Simulation summary

We ran revPBE+D3 on As2GaIn2P (100) (I-4m2, No. 119) (6.3 Å film) and found that its ionization energy is 4.89 eV.
When CoNi4Pt2RuSi8 (Cm, No. 8) is calculated with r²SCAN, the energy of formation is -0.54 eV/atom.
We ran WC on CN2Ta3 (010) (Amm2, No. 38) (4.6 Å film) and found that its work function is 4.14 eV.
We ran GGA-PBE on a (001) slab of FeF2 (iron difluoride) (P42/mnm, No. 136) (4.2 Å film) (remark: not the ground state) and found that its work function is 4.20 eV.